When HfCo2 [Fd-3m] (-0.5% biaxial strain in the (001) plane) is calculated with AM05, the density of states within about 0.2 eV of the Fermi energy is 1.340 states/eV per atom, the spin polarization near the Fermi level is -2.03 % and the maximum spin magnetic moment on a single atom is 0.281 μ_B.

We ran GGA-PBE on a freestanding sheet of HfO2S3SeZr (+2% biaxial strain in its plane) and found that its harmonic average of the effective mass of holes over crystal directions is 0.470 m₀, its ΔE vs. the undeformed cell is 6.495 meV atom⁻¹ and its avg. in-plane σ2D (tension > 0) is 2.346 N/m.

We ran r²SCAN on Hf2TiVO8 (hafnium titanium vanadium oxide) [Cm, #8] (-0.75% uniaxial strain along [001]) (remark: doubtful) and found that its conduction-band effective mass is 3.82 m₀.

We ran GGA-PBE on LiSbSe2 [Cmme, #67] and found that its ω_max(Γ) of the simulation cell is 236.7 cm⁻¹ and its energy per atom referenced to the I41/amd atomic arrangement is 12.55 meV atom⁻¹.

When AlCN2Ta2 [Pm, #6] is calculated with rSCAN, the density of states within about 0.2 eV of the Fermi energy is 0.329 states/eV per atom.

When ordered Ge1.5Si1.5N4 [P-6, #174] (+2% uniaxial strain along [0001]) is calculated with GGA-PBEsol, the mean strain normal to the load axis is -0.395 %.

We ran GGA-PBEsol on Ge6SeTe5 [Cm] (-2% biaxial strain in the (001) plane) (remark: doubtful: the gap is so narrow that the bands may be inverted) and found that its conduction-band effective mass is 0.16 m₀.

We ran PBE+U on K2Li4Mn2O5 (potassium lithium manganese oxide) [P21/c, #14] and found that its ΔHf is -1.79 eV atom⁻¹.